Computed values

- wurtzite GaN with Zn on 16.7% of the cation sites and Zr on 16.7% of the cation sites, (0001) film at -2% biaxial strain, one quasi-random Ga32Zn8Zr8N48 cell, lowest unconstrained path found for polarization reversal in 48 formula units: HSE06 on r²SCAN+rVV10 geometries calculated band gap (at the transition state) 2.67 eV
- antiparallel AbbA CbbC stacking of bilayer GaSe-prototype InTe, atomic planes listed from the bottom, A/B/C for anions and a/b/c for cations: rev-vdW-DF2 (remark: not checked against measurements) calculated band gap 0.86 eV
- Hf0.5Zr0.5O2 with the monoclinic P21/c structure and 6.25% cationic substitution by Ce, +3% biaxial strain relative to the polar phase's (001) plane, lowest-energy orientation for this phase, one Hf15Zr15Ce2O64 SQS cell: DFT-PBEsol (remark: not checked against measurements) calculated band gap (counting any defect levels) 2.18 eV
- Eu-doped polar orthorhombic HfO2 (Pca2₁) with Eu on 6.25% of cation sites and charge-compensating vacancies on 1.56% of O sites, cell and ions relaxed to zero stress, single Hf30Eu2O63 SQS cell: HSE06 on r²SCAN+rVV10 geometries (remark: not checked against measurements; 4f levels left out) calculated band gap (counting any defect levels) 4.91 eV
- perovskite BaTiO3 with 4 Bi for Ba and 4 Sc for Ti in 8 formula units, one quasi-random cell, stress-free, space group Cc: DD-PBE0 on r²SCAN+rVV10 geometries (remark: not checked against measurements) calculated band gap 4.65 eV
- wurtzite AlN with 16.7% Ca and 16.7% Zr on the cation sublattice, Al32Ca8Zr8N48 SQS (one configuration), (0001) film strained biaxially by +1%, homogeneous +P to -P or reverse switching through the layered hexagonal structure: HSE06 on r²SCAN+rVV10 geometries calculated band gap (at the transition state) 1.64 eV
- Gd-doped polar orthorhombic ZrO2 (Pca2₁) with Gd on 12.5% of cation sites and charge-compensating vacancies on 3.12% of O sites, +2% biaxial strain relative to the polar phase's (001) plane, lowest-energy orientation for this phase, one Zr28Gd4O62 SQS cell: HSE06 on r²SCAN+rVV10 geometries (remark: not checked against measurements; 4f levels left out) calculated band gap (counting any defect levels) 5.03 eV
- polar o-Hf0.5Zr0.5O2 co-doped on the cation sublattice with Ba (6.25%) and W (6.25%), cell and ions relaxed to zero stress, single Hf14Zr14Ba2W2O64 SQS cell: DFT-PBEsol (remark: not checked against measurements) calculated band gap (counting any defect levels) 2.44 eV
- bilayer of GaSe-type GaInSe2 (Se-Ga-In-Se from the bottom) in AbbA CaaC stacking, atomic planes listed from the bottom, A/B/C for anions and a/b/c for cations: DFT (LDA) (remark: not checked against measurements) calculated band gap 1.05 eV
- ferroelectric orthorhombic (Pca2_1) ZrO2 with 3.12% uncompensated oxygen vacancies (per O site), (111) film at -2% biaxial strain, Zr32O62 cell, lowest unconstrained path found for polarization reversal in 32 formula units: HSE06 on r²SCAN+rVV10 geometries calculated band gap (at the transition state) 2.24 eV
- bilayer of GaSe-type Ga2SSe (Se-Ga-Ga-S from the bottom) on GaS in AbbA CbbC stacking, bottom-up stacking notation, uppercase anions, strained into a commensurate 1×1 cell: HSE06 on r²SCAN+rVV10 geometries (remark: not checked against measurements) calculated band gap 2.67 eV
- wurtzite ZnO with Ca on 25% of the cation sites, (0001) film at -3% biaxial strain, one quasi-random Zn36Ca12O48 cell, uniform polarization reversal through the layered hexagonal structure: HSE06 on r²SCAN+rVV10 geometries calculated band gap (at the transition state) 2.93 eV